DFT results

PBE gives rock-salt HfC (space group Fm3̄m, No. 225) an electronic DOS in a window of about ±0.4 eV centered on the Fermi energy of 0.144 states/eV per atom.
PBE predicts that a 2D sheet of ordered Ta₀.₅Nb₀.₅S₂ (remark: doubtful) has an electronic DOS in a window of about ±0.4 eV centered on the Fermi energy of 0.619 states/eV per atom.
r2SCAN predicts that substitutional B on the C site in Si₃C (space group R3̄m, No. 166) (1/8 substitution) has an electronic DOS in a window of about ±0.4 eV centered on the Fermi energy of 0.099 states/eV per atom.
PW91 predicts that Sr₃CrN₃ (space group P6₃/m, No. 176) has an electronic DOS in a window of about ±0.4 eV centered on the Fermi energy of 0.282 states/eV per atom.
SCAN predicts that substitutional Zn on the Al site in CoCuAl (space group F4̄3m, No. 216) (Zn doping level: 12.5%) (remark: doubtful: the cells may differ in a second way, such as a distortion that only some of them made, so their differences needn't come from the stated change) has an electronic DOS in a window of about ±0.4 eV centered on the Fermi energy of 0.484 states/eV per atom, a spin polarization around the Fermi energy of -15.51 %, a total magnetic moment per cell of 14.2 μB and a maximum site-projected spin moment of 1.823 μB.
r²SCAN+rVV10 gives a neutral C vacancy (site 3 of 3) in Si5C3Ge2 (space group Cm) (30-atom cell) an electronic DOS in a window of about ±0.4 eV centered on the Fermi energy of 0.188 states/eV per atom.
LDA predicts that LaRu₃B₂ (space group P6/mmm, No. 191) has an electronic DOS in a window of about ±0.4 eV centered on the Fermi energy of 0.734 states/eV per atom.
r2SCAN gives TaW₇N₈ (space group Pm, No. 6) an electronic DOS in a window of about ±0.4 eV centered on the Fermi energy of 0.455 states/eV per atom.
PBEsol gives bcc W an electronic DOS in a window of about ±0.4 eV centered on the Fermi energy of 0.466 states/eV per atom.
optB88-vdW gives TiSnS₃Te (space group P3m1, No. 156) (remark: doubtful) an electronic DOS in a window of about ±0.4 eV centered on the Fermi energy of 0.216 states/eV per atom.
RPBE predicts that a neutral Ge self-interstitial in ordered Ge₀.₁₂₅Sn₀.₈₇₅ (space group P4̄3m, No. 215) (32-atom supercell) has an electronic DOS in a window of about ±0.4 eV centered on the Fermi energy of 0.235 states/eV per atom.
AM05 gives LaYCo₄Au₄As₄ (space group Pm, No. 6) an electronic DOS in a window of about ±0.4 eV centered on the Fermi energy of 0.781 states/eV per atom, a spin polarization around the Fermi energy of -15.46 % and a maximum site-projected spin moment of 0.487 μB.
LDA predicts that substitutional Te on the Sb site (next to 1 Ga and 3 In) in InGa₂AsSb₂ (space group P3m1, No. 156) (1/8 substitution) has an electronic DOS in a window of about ±0.4 eV centered on the Fermi energy of 0.124 states/eV per atom.
PBEsol predicts that substitutional Fe on the W site in a sheet of VWS₂Se₂ (Fe doping level: 16.7%) (remark: doubtful) has an electronic DOS in a window of about ±0.4 eV centered on the Fermi energy of 0.398 states/eV per atom.
r2SCAN predicts that neutral antisite Ga on the Zr sublattice in Zr₂Ga (space group I4/mcm, No. 140) (24-atom supercell) has an electronic DOS in a window of about ±0.4 eV centered on the Fermi energy of 0.866 states/eV per atom.
PBE gives substitutional Ge on the Al site in Co₂FeAl (space group P4/mmm, No. 123) (Ge doping level: 25%) an electronic DOS in a window of about ±0.4 eV centered on the Fermi energy of 0.491 states/eV per atom, a spin polarization around the Fermi energy of -18.95 %, a total magnetic moment per cell of 20.76 μB and a maximum site-projected spin moment of 2.845 μB.
PBE gives cubic Laves phase YRh₂ an electronic DOS in a window of about ±0.4 eV centered on the Fermi energy of 0.688 states/eV per atom.
PW91 predicts that Hf₂ZrCN₂ (space group Pm, No. 6) has an electronic DOS in a window of about ±0.4 eV centered on the Fermi energy of 0.271 states/eV per atom.
PBE gives substitutional W on the Na site in NaFeAs (space group P4/nmm, No. 129) (1/8 substitution) an electronic DOS in a window of about ±0.4 eV centered on the Fermi energy of 0.732 states/eV per atom, a total magnetic moment per cell of 0.001 μB and a maximum site-projected spin moment of 1.914 μB.
PBE predicts that fluorite-type NiSi₂ has an electronic DOS in a window of about ±0.4 eV centered on the Fermi energy of 0.292 states/eV per atom.
LDA predicts that α-WSi₂ has an electronic DOS in a window of about ±0.4 eV centered on the Fermi energy of 0.127 states/eV per atom.
PBE gives substitutional Li on the Cu site in WCuAl₄ (space group Cmme, No. 67) (1/6 substitution) an electronic DOS in a window of about ±0.4 eV centered on the Fermi energy of 0.431 states/eV per atom.
PBE gives a neutral Al vacancy (site 3 of 3) in MgAl2 (space group Cmmm) (36-atom cell) an electronic DOS in a window of about ±0.4 eV centered on the Fermi energy of 0.426 states/eV per atom.
RPBE gives a neutral Al monovacancy (14-fold site) in IrCo₂Ni₃Al₆ (space group I4/mmm, No. 139) (24-atom supercell) an electronic DOS in a window of about ±0.4 eV centered on the Fermi energy of 0.501 states/eV per atom and a spin polarization around the Fermi energy of -1.00 %.